WMoS3Se [Cm], sheet, 3 layers by HSE06@PBE (remark: doubtful) => electron affinity 4.74 eV